Calculated properties

At the DFT-r2SCAN level, Al5Ga3N4As4 (Cm) shows a mass per unit volume of 4.367 g/cm³, an average nearest-neighbour interatomic distance of 1.972 Å, a unit cell dimension a of 12.45 Å, a cell length b of 6.987 Å, a lattice parameter c of 7.484 Å and a cell angle beta (conventional cell) of 125.2 °.
According to DFT-PBEsol, Ti6CoPd (Pm-3) has a mass per unit volume of 6.290 g/cm³, an average nearest-neighbour interatomic distance of 2.481 Å, a unit cell dimension a of 4.925 Å and a ⟨dNN⟩ (Co site, 12-fold coordination) of 2.737 Å.
At the DFT-HSE06 level, Sc3Al2N5 (I-4m2) shows a mass per unit volume of 3.378 g/cm³, an average nearest-neighbour interatomic distance of 2.009 Å, a unit cell dimension a of 3.298 Å, a lattice parameter c of 23.40 Å and a ⟨dNN⟩ (Al site, 4-fold coordination) of 1.932 Å.
At the DFT-r2SCAN level, Mg5S2SeTe2 (C2/m) shows a mass per unit volume of 3.994 g/cm³, an average nearest-neighbour interatomic distance of 2.659 Å, a unit cell dimension a of 13.05 Å, a cell length b of 3.929 Å, a lattice parameter c of 9.689 Å and a cell angle beta (conventional cell) of 119.6 °.
At the r2SCAN+rVV10 level, Sn2CdBr6 (P-31m) shows a mass per unit volume of 4.709 g/cm³, an average nearest-neighbour interatomic distance of 2.846 Å, a unit cell dimension a of 7.299 Å, a lattice parameter c of 6.338 Å and a ⟨dNN⟩ (Sn site, 6-fold coordination) of 2.989 Å.
At the DFT-r2SCAN level, In4AlN4As (R3m) shows a mass per unit volume of 6.185 g/cm³, an average nearest-neighbour interatomic distance of 2.132 Å, a unit cell dimension a of 3.554 Å, a lattice parameter c of 45.45 Å and a ⟨dNN⟩ (N site, 4-fold coordination) of 2.142 Å.
At the DFT-r2SCAN level, PbZn4Se5 (I4/mmm) shows a mass per unit volume of 6.753 g/cm³, an average nearest-neighbour interatomic distance of 2.596 Å, a unit cell dimension a of 3.967 Å, a lattice parameter c of 26.98 Å and a ⟨dNN⟩ (Se site, 6-fold coordination) of 2.770 Å.
According to DFT-r2SCAN, Pb2Hf2ZrO8 (C2/m) has a mass per unit volume of 7.995 g/cm³, an average nearest-neighbour interatomic distance of 2.115 Å, a unit cell dimension a of 12.38 Å, a cell length b of 6.407 Å, a lattice parameter c of 5.530 Å and a cell angle beta (conventional cell) of 110.2 °.
According to DFT-r2SCAN, Ta3CP (Cmcm) has a mass per unit volume of 13.97 g/cm³, an average nearest-neighbour interatomic distance of 2.243 Å, a unit cell dimension a of 3.314 Å, a cell length b of 10.47 Å, a lattice parameter c of 8.023 Å and a ⟨dNN⟩ (Ta site, 2-fold coordination) of 2.203 Å.
At the DFT-PBEsol level, GdCoPbSi2 (C2) shows a mass per unit volume of 8.552 g/cm³ and an average nearest-neighbour interatomic distance of 2.425 Å.
According to DFT-PBEsol, FeZn2Ag (P4/mmm) has a mass per unit volume of 9.002 g/cm³, an average nearest-neighbour interatomic distance of 2.590 Å, a unit cell dimension a of 2.673 Å, a lattice parameter c of 7.603 Å and a ⟨dNN⟩ (Zn site, 12-fold coordination) of 2.680 Å.
At the DFT-r2SCAN level, LaTa2Si2 (I4/mmm) shows a mass per unit volume of 9.262 g/cm³, an average nearest-neighbour interatomic distance of 2.715 Å, a unit cell dimension a of 4.104 Å, a lattice parameter c of 11.86 Å and a ⟨dNN⟩ (Si site, 5-fold coordination) of 2.637 Å.
At the DFT-r2SCAN level, δ-WN shows a mass per unit volume of 16.03 g/cm³, an average nearest-neighbour interatomic distance of 2.196 Å, a unit cell dimension a of 2.855 Å, a lattice parameter c of 2.903 Å and a shortest interatomic distance involving W of 2.196 Å. Experimentally, WN (P-6m2) has a density of 15940 kg/m³ (hexagonal) and a = 2.893, c = 2.826 Å (hexagonal, WC type (Bh), possibly oxygen-containing).
According to DFT-r2SCAN, Ga4NP2As (P3m1) (P3m1 order with 10% unlike pairs) has a mass per unit volume of 4.804 g/cm³, an average nearest-neighbour interatomic distance of 2.225 Å, a unit cell dimension a of 3.735 Å and a lattice parameter c of 24.59 Å.
According to DFT-PBEsol, YbAg2P2 (P-3m1) has a mass per unit volume of 8.009 g/cm³, an average nearest-neighbour interatomic distance of 2.565 Å, a unit cell dimension a of 4.092 Å, a lattice parameter c of 6.445 Å and a ⟨dNN⟩ (Ag site, 4-fold coordination) of 2.531 Å.
According to DFT-PBEsol, Sc2Co3Fe (P6_3/mmc) has a mass per unit volume of 6.774 g/cm³, an average nearest-neighbour interatomic distance of 2.521 Å, a unit cell dimension a of 4.862 Å, a lattice parameter c of 7.726 Å and a ⟨dNN⟩ (Co site, 6-fold coordination) of 2.422 Å.